With PBEsol ΔSCF on r2SCAN+rVV10 geometries, we obtain for a surface Si atom (bonded to 4 O; 1.3 Å below the surface's top heavy atom; one of 10 alike) of α-quartz SiO2(10-10) with 7.6 vicinal silanols per nm² (remark: its lab check passed, but had no case like this) a Si 2p3/2 core ionization energy (vacuum-level reference, calibrated using one measured peak) of 108.54 eV and a ΔBE(Si 2p3/2) vs. the substrate peak of 0.01 eV. Calculations on a surface Si atom (bonded to 3 Si, and to C of the adsorbate; 1.5 Å below the adsorbate-free surface's top heavy atom) beside reacted AlMe3 (split into C2H6AlF (with F from the slab, on F) and CH3 (on Si)) on Si(100)-(2×1), with one F on each dimer atom (coverage 0.85 per nm²) with PBEsol ΔSCF on r2SCAN+rVV10 geometries (remark: its lab check passed, but had no case like this; other products may be lower) yield a Si 2p3/2 core-electron binding energy (CEBE) from the adsorbate-free substrate's vacuum level on a scale anchored to one measured line of 105.75 eV and a ΔBE(Si 2p3/2) vs. the substrate peak of 0.12 eV. With RPBE ΔSCF on r2SCAN+rVV10 geometries, we obtain for a surface Si atom (bonded to 4 Ni and Si, and to Cl of the adsorbate; level with the adsorbate-free surface's top heavy atom; one of 2 alike) beside reacted Si2Cl6 (split into Cl4Si2 (on Ni and Si) and 2 × Cl (on Si)) on bare NiSi(010), in the setting Pnma, whose b is the shortest axis (coverage 0.89 per nm²) (remark: its lab check passed, but had no case like this; the thin slab distorts; the surface is metastable, as it has a lower form; other products may be lower) a Si 2p3/2 core-level binding energy relative to EF (calibrated against one experimental peak) of 99.87 eV and a ΔBE(Si 2p3/2) vs. the substrate peak of 0.19 eV.